DFT (PBEsol) predicts that HfMo3N4 (space group C2/m) (-1% uniaxial strain along [001]) has an electronic DOS in a window of about ±0.2 eV centered on the Fermi energy of 0.367 states/eV per atom, an E_strain of 1.436 meV atom⁻¹ and a longitudinal stress in uniaxial tension (+) or compression (−) of -4.246 GPa. rSCAN predicts that TaNbW2 (space group Pmmm) (under biaxial strain of +3% in the (001) plane) has an electronic DOS in a window of about ±0.2 eV centered on the Fermi energy of 0.677 states/eV per atom and an average vF of 6.665 10⁵ m/s. DFT (PBEsol) gives Ta4Mo (space group R-3m) an electronic DOS in a window of about ±0.2 eV centered on the Fermi energy of 1.053 states/eV per atom, a Voigt–Reuss–Hill shear modulus of 72.56 GPa, an E_VRH of 196.2 GPa, a stiffness matrix element C11 of 310.1 GPa, a stiffness matrix element C12 of 181.8 GPa and a stiffness matrix element C13 of 167.7 GPa. DFT (PBEsol) gives Ru3CoAgAl4 (space group Fmm2) (biaxially strained by +3.6% in the (001) plane, cell otherwise fixed) (remark: doubtful: the average over energy may be far from the value at the Fermi level itself, and can even change the other way) an electronic DOS in a window of about ±0.2 eV centered on the Fermi energy of 0.770 states/eV per atom.